First-principles data

| crystal | system | functional | remark | E_B(I 3d5/2) − E_B(I 3d5/2, I bonded to Si in SiI4 gas) [eV] |
|---|---|---|---|---|
| amorphous HfO2 bearing 6.7 OH groups per square nanometer | I atom (bonded to Si, and to Hf of the surface; accepting an H bond from O) of intact adsorbed SiI4, coverage 0.84 per nm² | HSE06 ΔSCF on r2SCAN+rVV10 geometries | not checked against measurements; one small patch, and a learned potential made the glass; at best metastable, as a reacted form is lower | -3.18 |